DFT results

According to GGA-PBE, B20 NiSi (P2$_1$3, cubic) (uniaxial strain ∥ [111]: -3%) (remark: doubtful: the k-mesh, or the interpolation on it, may be too coarse) has an electronic density of states near the Fermi level (within about 0.2 eV) of 0.341 states/eV per atom.

According to WC, fluorite-type NiSi$_2$ (+3% isotropic strain within the (001) plane) has an electronic density of states near the Fermi level (within about 0.2 eV) of 0.305 states/eV per atom and an avg. Fermi velocity v$_F$ of 6.757 10⁵ m/s.

According to PBE+SOC, WGe2 (I4/mmm) (-0.5% biaxial strain in the (100) plane) has an electronic density of states near the Fermi level (within about 0.2 eV) of 0.266 states/eV per atom and an avg. Fermi velocity v$_F$ of 4.523 10⁵ m/s.

According to RPBE, NbO$_4$Ti (I-4m2, tetragonal) (+2.4% isotropic strain within the (001) plane) has an electronic density of states near the Fermi level (within about 0.2 eV) of 0.646 states/eV per atom.

At the r²SCAN+D3(BJ)-ATM+SOC level, NNbV (P3m1, trigonal) shows an electronic density of states near the Fermi level (within about 0.2 eV) of 0.470 states/eV per atom and an avg. Fermi velocity v$_F$ of 4.703 10⁵ m/s.

According to GGA-PBEsol, AlCN$_2$ (P6$_3$/mmc, hexagonal) (with the lattice vectors of InCN$_2$) (remark: doubtful) has an electronic density of states near the Fermi level (within about 0.2 eV) of 0.245 states/eV per atom.

According to rSCAN, CuGeLa (P6$_3$/mmc, hexagonal) (with the lattice vectors of LaCuSn) (remark: doubtful) has an electronic density of states near the Fermi level (within about 0.2 eV) of 0.142 states/eV per atom.

At the LDA+SOC level, SbSc (Fm-3m, cubic) (with the lattice vectors of ScBi) shows an electronic density of states near the Fermi level (within about 0.2 eV) of 0.196 states/eV per atom and an avg. Fermi velocity v$_F$ of 5.861 10⁵ m/s.

At the rSCAN level, BrClTeV (Imm2, orthorhombic) shows an electronic density of states near the Fermi level (within about 0.2 eV) of 0.472 states/eV per atom, an avg. Fermi velocity v$_F$ of 2.898 10⁵ m/s, an electron spin polarization in an energy window around E$_F$ of 87.82 % and a highest spin magnetic moment among all atomic sites of 2.012 μ_B.

According to GGA-PBE, B20 AlPt has an electronic density of states near the Fermi level (within about 0.2 eV) of 0.184 states/eV per atom.

According to BLYP, AgGaRe$_2$ (P4/mmm, tetragonal) (under an applied pressure of 2 GPa) has an electronic density of states near the Fermi level (within about 0.2 eV) of 0.877 states/eV per atom and an avg. Fermi velocity v$_F$ of 4.408 10⁵ m/s.

At the PW91 level, CdTe (I-4m2, tetragonal) shows an electronic density of states near the Fermi level (within about 0.2 eV) of 0.349 states/eV per atom and an avg. Fermi velocity v$_F$ of 10.54 10⁵ m/s.

According to LDA, V3RuCo2Si3 (Imm2) has an electronic density of states near the Fermi level (within about 0.2 eV) of 0.525 states/eV per atom.

At the GGA-PBEsol level, As$_2$GaSc (R-3m, rhombohedral) shows an electronic density of states near the Fermi level (within about 0.2 eV) of 0.421 states/eV per atom and an avg. Fermi velocity v$_F$ of 5.135 10⁵ m/s.

At the r²SCAN level, FeNi$_6$Os (C2/m, monoclinic) (+3% isotropic strain within the (001) plane) shows an electronic density of states near the Fermi level (within about 0.2 eV) of 1.115 states/eV per atom, an electron spin polarization in an energy window around E$_F$ of -37.23 % and a highest spin magnetic moment among all atomic sites of 3.288 μ_B.

At the GGA-PBEsol level, As$_2$Pd (I4/mmm, tetragonal) shows an electronic density of states near the Fermi level (within about 0.2 eV) of 0.411 states/eV per atom and an avg. Fermi velocity v$_F$ of 7.919 10⁵ m/s.

At the GGA-PBEsol level, CGeSn$_2$ (Cm, monoclinic) shows an electronic density of states near the Fermi level (within about 0.2 eV) of 0.079 states/eV per atom.

According to GGA-PBEsol, CuNi$_2$Zn$_3$ (P4/mmm, tetragonal) (+1% isotropic strain within the (110) plane) has an electronic density of states near the Fermi level (within about 0.2 eV) of 0.355 states/eV per atom, a strain energy of 1.531 meV per atom and a mean in-plane stress (negative in compression) of 2.008 GPa.

At the GGA-PBEsol level, WN (P63/mmc) shows an electronic density of states near the Fermi level (within about 0.2 eV) of 0.309 states/eV per atom.

At the GGA-PBE level, SY (Fm-3m, cubic) (with the lattice vectors of LaS) shows an electronic density of states near the Fermi level (within about 0.2 eV) of 0.606 states/eV per atom and an avg. Fermi velocity v$_F$ of 6.837 10⁵ m/s.

At the GGA-PBE level, CaGe$_2$Pd$_2$ (I4/mmm, tetragonal) shows an electronic density of states near the Fermi level (within about 0.2 eV) of 0.512 states/eV per atom.

At the TPSS level, Au$_3$CuSn$_4$ (C2/m, monoclinic) shows an electronic density of states near the Fermi level (within about 0.2 eV) of 0.336 states/eV per atom.

At the LDA (VWN) level, Ge$_2$IrPt$_3$Si$_2$ (Pm, monoclinic) shows an electronic density of states near the Fermi level (within about 0.2 eV) of 0.286 states/eV per atom.

At the GGA-PBEsol level, GaH$_4$Li$_4$ (I4/m, tetragonal) shows an electronic density of states near the Fermi level (within about 0.2 eV) of 0.095 states/eV per atom.